* clean (10-10) surface of β-Si3N4, surface N atom (bonded to 2 Si, and to Si of the adsorbate; level with the adsorbate-free surface's top heavy atom) beside reacted SiH4 (split into SiH3 (on N) and H (on Si)), surface coverage 0.76 nm⁻²: r²SCAN ΔSCF on r²SCAN+rVV10 geometries (remark: its lab check passed, but had no case like this; other products may be lower) core-level N 1s binding energy (from the vacuum level of the adsorbate-free surface, calibrated to one measured line) 403.07 eV, core-level N 1s binding-energy shift (relative to the substrate's own line) -0.44 eV, initial-state part of the N 1s shift (relative to the substrate's own line) -0.61 eV, final-state (screening) part of the N 1s shift (relative to the substrate's own line) 0.17 eV